First-principles data

W₂ZnSi₃ (tungsten zinc silicide) in #99 | HSE03 | DOS within ~0.2 eV of EF: 0.517 states/eV per atom
BaSrCrTaO₆ in #216, external pressure of 4 GPa | PBEsol+DMFT (remark: not the ground state) | largest lasting magnetic moment of any d shell in the paramagnetic regime: 2.888 μB | instantaneous d-shell moment (maximum over sites): 3.039 μB